| Formula | Space group | System | Functional | Remark | Result |
|---|---|---|---|---|---|
| FePdMn2N | P4/mmm | - | LDA (VWN) | - | total magnetic moment per atom 1.4 μB/atom |
| Li2CaMgBr6 | R3 | - | DFT (PBEsol) | - | lowest ω_opt(Γ) (< 0 if imaginary) 59.49 cm-1 |
| Ti8Ni | I4/mmm | - | DFT (PBEsol) | - | cell volume per atom 16 Å3/atom |
| InScGe2O7 | C2/m | C2 ordered phase, 67% dissimilar pairs | DFT (PBEsol) | - | cell volume per atom 13 Å3/atom |
| Zr6GeSb2 | P-62c | - | AM05 | doubtful: it includes the strain energy of another functional's geometry | E_form -0.7 eV per atom |
| Ge2O3 | Pnma | - | hybrid DFT (HSE06) | - | calculated energy gap 4.0 eV |
| ordered Sn0.5Ge0.5Se0.25S0.25Te0.5 | Pm | at 2 GPa | hybrid DFT (HSE06) | - | longest Se bond length in the first coordination shell 2.971 angstrom; volume change -5.113 % |
| MnCr2GeS6 | R3 | R3 ordered phase, 38% dissimilar pairs | DFT (PBEsol) | - | electronic density of states near the Fermi level (within about 0.4 eV) 0.454 states/eV per atom; electron spin polarization in an energy window around EF -51.86 %; largest atomic spin magnetic moment 2.630 μB; E − E(R3 order, 100% unlike pairs) -5.563 meV atom⁻¹ |